DFT results

At the DFT-r2SCAN level, vanadium incorporated on the Ti sublattice (site 2 of 3) in Ti4Mo3Al9 (P4/mmm) (1-in-8 replacement) shows a lattice parameter a of 5.487 Å, a length of lattice vector c of 8.179 Å, an average distance from the dopant site to its 12 nearest neighbors of 2.752 Å and a change in average atomic volume of -0.628 %.
According to DFT-r2SCAN, Bi incorporated on the S sublattice (BiS) (4-fold site) in AgAlS2 (P3m1) (5.56% Bi-doped) has a lattice parameter a of 3.549 Å, a length of lattice vector c of 6.974 Å, an average distance from the dopant site to its 4 nearest neighbors of 2.675 Å and a change in average atomic volume of 3.650 %.
At the DFT-r2SCAN level, TiTa5W6 (Immm) shows a lattice parameter a of 4.553 Å, a lattice constant b of 6.432 Å, a length of lattice vector c of 13.65 Å, a mass density of 17.08 g cm⁻³, a ⟨dNN⟩ of 2.778 Å and a smallest interatomic separation of 2.767 Å.
According to DFT-r2SCAN, Si incorporated on the N sublattice (SiN) (site 2 of 6) in In2GaAl3N6 (Pm) (16.7% Si-doped) has a lattice parameter a of 4.772 Å, a lattice constant b of 3.191 Å, a length of lattice vector c of 10.64 Å, an average distance from the dopant site to its 4 nearest neighbors of 2.555 Å and a change in average atomic volume of 11.31 %.
At the DFT-r2SCAN level, Sn incorporated on the Si sublattice (SnSi) in LaPd2Al4Si (P4/nmm) (1-in-4 replacement) shows a lattice parameter a of 6.022 Å, a length of lattice vector c of 8.325 Å, an average distance from the dopant site to its 5 nearest neighbors of 2.762 Å and a change in average atomic volume of 1.982 %.
At the DFT-r2SCAN level, Ca incorporated on the Mn sublattice (CaMn) in Heusler MnFe2Si (1-in-8 replacement) (remark: doubtful) shows a lattice parameter a of 5.617 Å, an average distance from the dopant site to its 8 nearest neighbors of 2.545 Å and a change in average atomic volume of 3.807 %.
At the DFT-r2SCAN level, Cl incorporated on the Te sublattice (ClTe) (site 1 of 3) in Hg6SeTe5 (P2) (1-in-10 replacement) shows a lattice parameter a of 7.934 Å, a lattice constant b of 4.622 Å, a length of lattice vector c of 10.34 Å, an average distance from the dopant site to its 4 nearest neighbors of 3.237 Å and a change in average atomic volume of -1.739 %.
According to DFT-r2SCAN, NaY2AgSe4 (P2/m) has a lattice parameter a of 7.143 Å, a lattice constant b of 4.132 Å and a length of lattice vector c of 7.147 Å.
According to DFT-r2SCAN, TiCu6GeSe8 (I-4m2) has a lattice parameter a of 7.829 Å and a length of lattice vector c of 11.10 Å.
According to DFT-r2SCAN, Sb substituting for As (site 2 of 2) in Ca8As5S (I-4) (1 in 10) has a lattice parameter a of 8.894 Å, a length of lattice vector c of 8.990 Å, an average distance from the dopant site to its 8 nearest neighbors of 3.180 Å and a change in average atomic volume of 1.798 %.
According to rVV10, BiIn2SbTe6 (Cm) has a lattice parameter a of 7.647 Å, a lattice constant b of 4.406 Å and a length of lattice vector c of 20.24 Å.
At the DFT-r2SCAN level, Ir incorporated on the Co sublattice (IrCo) in CoPdGe4 (R-3m) (1-in-4 replacement) shows a lattice parameter a of 4.080 Å, a length of lattice vector c of 20.76 Å, an average distance from the dopant site to its 8 nearest neighbors of 2.547 Å and a change in average atomic volume of 1.977 %.
According to DFT-r2SCAN, hcp Cu (P63/mmc) has a lattice parameter a of 2.534 Å, a length of lattice vector c of 4.135 Å, a mass density of 9.180 g cm⁻³, a ⟨dNN⟩ of 2.533 Å and a Cu–neighbour distance averaged over the 12 closest atoms of 2.533 Å. Experimentally, Cu (fcc, Fm-3m) has a density of 8890 kg/m³.
At the DFT-r2SCAN level, MnHgC4N4Se4 (P1) shows a lattice parameter a of 4.812 Å, a lattice constant b of 8.461 Å and a length of lattice vector c of 8.461 Å.
According to DFT-PBEsol, Mo incorporated on the Fe sublattice (MoFe) in CsCl-type FeAl (1-in-16 replacement) has a lattice parameter a of 2.877 Å, an average distance from the dopant site to its 8 nearest neighbors of 2.586 Å and a change in average atomic volume of 2.175 %.
According to DFT-r2SCAN, Ca incorporated on the Y sublattice (CaY) in YHfCo4 (F-43m) (1-in-4 replacement) has a lattice parameter a of 7.010 Å, an average distance from the dopant site to its 16 nearest neighbors of 2.934 Å and a change in average atomic volume of -0.255 %.